Calculated properties

GaS [#187] | r2SCAN with spin–orbit coupling | intrinsic carrier density at 900 K: 9.5e+14 cm⁻³
MnCr₂HfS₆ [#146] | r2SCAN | Curie temperature TC: 105 K | molecular-field ordering temperature: 171 K | Curie-Weiss temperature θCW: -107 K | magnon energy bandwidth: 40 meV | magnon stiffness constant D: 457 meV Å² | exchange stiffness constant: 0.98 pJ/m
Bi₂Ge₃Te₆ [#166], electron carriers | r2SCAN with spin–orbit coupling (remark: The undoped crystal's own electrons and holes change the coefficient by 10 μV/K or more up to 10¹⁹ per cm³ at 300 K, up to 10¹⁹ at 600 K and up to 10²⁰ at 900 K, and the second set's often at heavier doping and lower temperature too. Those values, of which some even have their sign reversed, hang on the gap, and on giving electrons and holes the same relaxation time. r2SCAN usually makes a gap too narrow. HSE06 gives these bands a gap of 0.19 eV) | S (600 K, doping 1e+18 cm⁻³): 137 μV K⁻¹ | S (600 K, doping 1e+19 cm⁻³): 62 μV K⁻¹
SrY2Si2S8 [Cc], electrons | HSE06 with spin–orbit coupling | peak relaxation-time-normalized power factor at 300 K: 9.0 ×10¹⁰ W/(m K² s) | peak relaxation-time-normalized power factor at 600 K: 9.3 ×10¹⁰ W/(m K² s) | peak relaxation-time-normalized power factor at 900 K: 9.1 ×10¹⁰ W/(m K² s)